Computed values

r2SCAN+rVV10 with HSE06 band edges predicts that YNiBi(100) on a BaSnO3(100) substrate has a ΔE_v (YNiBi relative to BaSnO3) of 3.62 eV and a ΔE_c (YNiBi relative to BaSnO3) of 1.25 eV.

r2SCAN+rVV10 gives a film of ThN(100) on cubic PbTiO3(100) a shortest distance across the interface of 2.40 angstrom and a dipole potential step across the interface of -1.20 eV.

r2SCAN+rVV10 gives a film of BaBiO3(111) on InGaSb2(112) [zincblende (110)] an interfacial work of separation of 1.47 J/m², a shortest distance across the interface of 1.83 angstrom and a dipole potential step across the interface of -0.527 eV.

r2SCAN+rVV10 predicts that a film of K2O(111) on SrMoO4(001) has an interfacial work of separation of 0.306 J/m², a shortest distance across the interface of 2.65 angstrom and a dipole potential step across the interface of -1.37 eV.

r2SCAN+rVV10 gives a film of FeRh(100) on TiN(100) an interfacial work of separation of 3.77 J/m², a shortest distance across the interface of 1.94 angstrom and an interfacial contact potential of 0.980 eV.

r2SCAN+rVV10 gives MgPSe3 on ZrNI an E_b of 13.2 meV Å⁻², a separation between the two sheets of 3.67 angstrom and an interlayer dipole step of 0.0231 eV.

DFT-r2SCAN gives an amorphous SiO2/HfO2 stack with an oxide layer whose cations are 50% lutetium and 50% neodymium (remark: a learned potential made the glass) a threshold-voltage change (ΔV_TH) of -0.295 V, an increase in stack thickness of 2.56 angstrom and an energy per cation with respect to the bulk crystalline oxide of -0.169 eV.

r2SCAN+rVV10 predicts that a film of Ag(111) on SrSb2O6(10-11) (remark: this method failed a lab check: work of separation) has an interfacial work of separation of 0.936 J/m².